## AlLu2Ni2 in No. 71
RPBE results
remark: not checked against measurements
total Fermi surface area, summed over both spins: 22.8 Å⁻²
average carrier speed at the Fermi level: 4.80 ×10⁵ m/s
N(E_F): 0.603 states/(eV atom)

## Pt3Ge2 in Cmcm
r2SCAN + SOC results
remark: not checked against measurements; the lattice has imaginary phonons at 295 K in one or more functionals
total Fermi surface area, summed over both spins: 22.0 Å⁻²
average carrier speed at the Fermi level: 6.81 ×10⁵ m/s
N(E_F): 0.363 states/(eV atom)

## YCoGe2 in Cmcm
TASK results
remark: not checked against measurements
total Fermi surface area, summed over both spins: 22.6 Å⁻²
average carrier speed at the Fermi level: 6.34 ×10⁵ m/s
N(E_F): 0.398 states/(eV atom)

## AlLuSi in No. 63
TASK results
remark: not checked against measurements
total Fermi surface area, summed over both spins: 16.0 Å⁻²
average carrier speed at the Fermi level: 8.47 ×10⁵ m/s
N(E_F): 0.233 states/(eV atom)